According to ωB97M-V//r2SCAN+rVV10, the reaction Hf* + 4 F* + 2 Hdmae(g) → Hf vacancy + HfF2(dmae)2(g) + 2 HF(g) (dmae = 2-dimethylaminoethoxide) at a top Hf atom (originally bonded to 6 F) on HfF4 (100) surface (1.52 nm² cell) (remark: r2SCAN+rVV10 missed its lab check on which materials etch) has an overall reaction energy, normalised to the number of atoms removed of 3.21 eV. According to RPBE//r2SCAN+rVV10, the reaction Sn* + 4 F* + 4 NH3(g) → Sn vacancy + Sn(NH2)4(g) + 4 HF(g) at a top Sn atom (originally bonded to 5 O and 1 F) on surface-fluorinated rutile-type SnO2(110) with an areal F density of 9.3 nm⁻² (1.29 nm² cell) (remark: r2SCAN+rVV10 missed its lab check on which materials etch; sensitive to the slab's thickness) has an overall reaction energy, normalised to the number of atoms removed of 4.96 eV. According to ωB97M-V//r2SCAN+rVV10, the reaction Al* + 3 F* + 2 PEt3(g) → Al vacancy + AlF3(PEt3)2(g) at a top Al atom (originally bonded to 5 F) on α-AlF3(01-12) (CN = 5 site) (1.92 nm² cell) (remark: not checked against measurements) has an overall reaction energy, normalised to the number of atoms removed of 3.19 eV. According to ωB97M-V//r2SCAN+rVV10, the reaction Zr* + 4 F* + 2 HI(g) → Zr vacancy + ZrF2I2(g) + 2 HF(g) at a top Zr atom (originally bonded to 6 F; already out on the surface, 6.4 Å from its lattice site) on fluorinated monoclinic ZrO2(-111), with 18.0 F per nm² (in a rebuilt form of the surface, 1.33 nm² cell) (remark: r2SCAN+rVV10 missed its lab check on which materials etch; the surface has many rebuilt forms, and lower ones may exist; the surface is metastable, as it has a lower form) has an overall reaction energy, normalised to the number of atoms removed of 3.25 eV. According to ωB97M-V//r2SCAN+rVV10, the reaction Sc* + 3 F* + TMEDA(g) → Sc vacancy + ScF3(TMEDA)(g) (TMEDA = tetramethylethylenediamine) at a top Sc atom (originally bonded to 6 F) on hexacoordinate site on the (100) face of ScF3 (1.62 nm² cell) (remark: not checked against measurements; includes a rearrangement of the surface; the vacancy's form may be peculiar to r2SCAN+rVV10) has an overall reaction energy, normalised to the number of atoms removed of 2.22 eV. According to ωB97M-V//r2SCAN+rVV10, the etch reaction SnF4(s) + 2 H(Me2amd)(g) → SnF2(Me2amd)2(g) + 2 HF(g) (Me2amd = N,N'-dimethylacetamidinate) of bulk solid phase of SnF4 [I4/mmm] (remark: only r2SCAN+rVV10 has a lab check's verdict) has an overall reaction energy, normalised to the number of atoms removed of 1.22 eV. According to ωB97M-V//r2SCAN+rVV10, the reaction Ga* + 3 F* + 2 NMe3(g) → Ga vacancy + GaF3(NMe3)2(g) at a top Ga atom (originally bonded to 5 F) on 5-fold site on the GaF3(01-12) surface (2.01 nm² cell) (remark: not checked against measurements) has an overall reaction energy, normalised to the number of atoms removed of 1.48 eV. At the RPBE//r2SCAN+rVV10 level, the reaction Zr* + 4 F* + 4 Si(CH3)3(OCH3)(g) → Zr vacancy + Zr(OCH3)4(g) + 4 SiF(CH3)3(g) at a top Zr atom (originally bonded to 6 F) on amorphous ZrF4 (a-ZrF4) (1.39 nm² cell) (remark: r2SCAN+rVV10 missed its lab check on which materials etch; one site of one small amorphous model) shows an overall reaction energy, normalised to the number of atoms removed of 1.00 eV.